DFT results

- α-cristobalite SiO2(101) with 4.9 single silanols per nm², reaction Zr-O-H* + SiH3(NiPr2) → Zr-O-SiH3* + HNiPr2 (next cycle's ligand exchange; following O-H* + ZrCl4 → O-ZrCl3* + HCl and then O-ZrCl3* + H2O → O-ZrCl2(OH)* + HCl and then O-ZrCl2(OH)* + H2O → O-ZrCl(OH)2* + HCl and then O-ZrCl(OH)2* + H2O → O-Zr(OH)3* + HCl; the grafted Zr is bonded to one O and one OH of the surface), 1.63 nm² cell: transition-state theory on HSE06-D3(BJ)//r2SCAN+rVV10 with a ωB97M-V cluster correction (remark: r2SCAN+rVV10 missed its lab check on barriers; a higher saddle may lie on the way) log10 of the rate constant of crossing the barrier in s⁻¹ (from an intermediate, 100 °C) 6.5, log10 of the rate constant of crossing the barrier in s⁻¹ (from an intermediate, 200 °C) 7.5, log10 of the rate constant of crossing the barrier in s⁻¹ (from an intermediate, 300 °C) 8.2, log10 of the rate constant of crossing the barrier in s⁻¹ (from an intermediate, 400 °C) 8.7